Simulation summary

Compound; Symmetry; System; measured; Method; Remark; Result
NbV2C2; R-3m; neutral V vacancy, 35-atom cell; -; HSE06; -; density of states within about 0.4 eV of the Fermi level 0.346 states/eV per atom
Mg6RhAg2; P-3m1; Ag_Mg× (next to 4 Ag, 7 Mg and 3 Rh), 36-atom cell, μi = μi(pure element); -; r²SCAN; -; formation energy 0.75 eV
Hf2MnFeIr2Al2; P-4m2; -; -; r²SCAN; -; "lattice constant a 4.404 Å; lattice constant c 6.327 Å"
NbRhAs2; Pnma; Co_Rh, site fraction 1/8; -; r2SCAN+rVV10; -; substitution energy 0.84 eV
SrNbO3; I4/mcm; -; -; TM; -; density of states within about 0.4 eV of the Fermi level 0.283 states/eV per atom
Ga3Al4P7; Imm2; -; -; LDA; -; "calculated widest gap near the Fermi level 1.379 eV; calculated gap between filled and empty levels 1.379 eV"
Mg3In2SnO8; Cm; V_O× (site 6 of 8), 28-atom cell, μi = μi(pure element); -; r2SCAN+rVV10; -; formation energy 4.15 eV
IrAl6Si2; P-62m; (10-10) surface, 5.8 Å film; -; LDA; -; density of states within about 0.2 eV of the Fermi level 0.316 states/eV per atom
HfSnTe4; Cmc2_1; -; -; Hartree-Fock; -; "calculated widest gap near the Fermi level 5.683 eV; calculated gap between filled and empty levels 5.683 eV"
Ba2CN2BrI; Cm; -; -; sX-LDA; -; "calculated widest gap near the Fermi level 4.467 eV; calculated gap between filled and empty levels 4.467 eV"
PdTa2Te6; C2/m; -; -; rVV10; -; density of states within about 0.2 eV of the Fermi level 0.289 states/eV per atom
Co3Pt; I4/mmm; (100) surface, 3.6 Å film; -; GGA-PBEsol; -; work function 4.99 eV
Hf3Ti7Ga3Sb3; P-62m; -; -; PBEsol+DMFT; -; "largest lasting moment of a d shell in the paramagnet 0.225 μB; largest instantaneous moment of a d shell 1.658 μB"
Mg2Sc3Pd3; P63/mcm; Lu substituting for Sc, 1 in 12; -; r2SCAN+SOC; -; density of states within about 0.4 eV of the Fermi level 0.708 states/eV per atom
PdGeS3; Cmc2_1; -; -; r2SCAN+rVV10; -; volume 21.4 Å³/atom
Sc3SbSe2; C2/c; -; -; MACE-MPA-0 (machine-learned potential); -; formation energy -1.37 eV/atom
UAuSn; P6_3/mmc; (11-20)-oriented surface, 5.0 Å thick layer; bulk UAuSn (CaIn2 type, P63/mmc): band gap 0 eV (metallic, no gap); LDA; -; calculated band gap 0.00 eV
FeCo6Al5; C2/m; -; -; BEEF-vdW; -; "density of states within about 0.4 eV of the Fermi level 0.461 states/eV per atom; spin polarisation near the Fermi level 21.52 %; largest spin moment on one atom 2.758 μB"
ordered Ge0.7Si0.3; I-4m2; Ga_Ge (site 3 of 4), site fraction 1/21; -; r²SCAN; -; "lattice constant a 3.946 Å; lattice constant c 28.15 Å; mean distance from the doped site to its 4 nearest neighbours 2.431 Å; change in volume per atom 0.071 %"
Hf2Nb2CN2; Imm2; (010) surface, 11.2 Å film; -; r²SCAN; -; "mean distance to the nearest neighbour 2.166 Å; distance between the film's outermost nuclei 9.269 Å; shortest distance between two atoms 2.086 Å"
Y6AlTe2; P-62m; -; -; N12; doubtful: it includes the strain energy of another functional's geometry; formation energy -0.66 eV/atom
CoAl7; P2/m; Cu_Al (site 2 of 5), site fraction 1/28; -; r²SCAN; -; substitution energy -0.21 eV
Y2IrGe; -; (010) film, about 8 Å thick (on the ordered crystal's own axes); -; r²SCAN; -; work function 3.59 eV
YAuSi; P-62m; (10-10)-oriented surface, 18.0 Å thick layer; -; LDA; -; work function 2.83 eV